HSE predicts that CdHgZn₂S₄ (space group R3m, rhombohedral) (-3% axial strain in the [11-20] direction) has an a-axis lattice constant of 4.003 Å, a c-axis lattice parameter of 39.77 Å, a crystal density of 5.279 g/cm^3, an average nearest-neighbor distance of 2.407 Å, a shortest Hg nearest-neighbour distance of 2.504 Å and a maximum distance from Hg to its first-shell neighbors of 2.525 Å.
r²SCAN gives Cu2CdGeSeTe3 (space group Cm) an E_f of -0.27 eV atom⁻¹.
LDA gives TaRhNiMn (space group I-4m2) a calculated bandgap of 0.00 eV.
HSE predicts that Ca2AuB (space group R3m) (on the lattice of Ca2IrB) (remark: doubtful) has a ⟨vF⟩ of 5.138 10⁵ m/s.
GGA-PBEsol gives La₃ZnIn₂ (space group P4/mmm, tetragonal) a density of states N(E) averaged over approximately EF ± 0.2 eV of 0.869 states/eV per atom, an arithmetic mean of the Voigt and Reuss shear moduli of 23.13 GPa, an aggregate Young's modulus Y (VRH) of 60.45 GPa, an elastic tensor component C11 of 67.08 GPa, an elastic tensor component C12 of 40.28 GPa and an elastic tensor component C13 of 47.09 GPa.
BLYP predicts that LiInO2 (space group R-3m) has a calculated lowest direct band-gap energy E_dir of 2.693 eV.
HISS gives AlScN₂ (space group C2/m, monoclinic) a calculated bandgap of 2.52 eV.
HISS+SOC gives Ta2NbCN2 (space group Pm) a density of states N(E) averaged over approximately EF ± 0.2 eV of 0.162 states/eV per atom.